When the band of the O-H stretch of weakly hydrogen-bonded OH bonded to Si (one mode per cell) at the reacting site before the step O-SiMe3* + MgCp2 → O-Mg(C5H5)* + Si(C5H5)Me3 (earlier: SiMe3(NMe2) binds at O-H and loses NMe2 as HNMe2) on α-cristobalite SiO2(101) with 4.9 single silanols per nm² (1.6 nm² cell) is calculated with rev-vdW-DF2 (remark: such values missed their lab check in r2SCAN+rVV10), the harmonic vibrational wavenumber ν̃ is 3618 cm-1.